Computed values

Crystal & Symmetry & Theory & Formation energy [eV per atom] \\
\hline
LiCeCd$_{6}$ & No. 123 & DFT-r2SCAN & -0.23 \\
CaNi$_{2}$Al$_{3}$ & No. 191 & DFT-r2SCAN & -0.48 \\
Zr$_{3}$RuCu$_{2}$ & No. 164 & DFT-r2SCAN & -0.31 \\
Ba$_{3}$In$_{2}$Ga$_{2}$Ge$_{4}$ & No. 164 & DFT-r2SCAN & -0.54 \\
Hg3In4I4 & P-1 & r2SCAN+rVV10 & -0.34 \\
La2Ag3Zn4Ga & P-4m2 & DFT-r2SCAN & -0.31 \\
Sr$_{2}$NiSi$_{3}$ & No. 25 & DFT-r2SCAN & -0.54 \\
La$_{3}$SmN$_{4}$ & No. 13 & DFT-r2SCAN & -1.56 \\
CoNi$_{2}$ & No. 11 & DFT-r2SCAN & 0.02 \\
Tutton's salt K$_{2}$Zn(SO$_{4}$)$_{2}$·6H$_{2}$O & - & DFT-r2SCAN & -1.39 \\
NbPdPt & No. 63 & DFT-r2SCAN & -0.65 \\
C$_{12}$H$_{11}$Fe$_{2}$NO$_{8}$S$_{2}$ & No. 2 & r2SCAN+rVV10 & -0.46 \\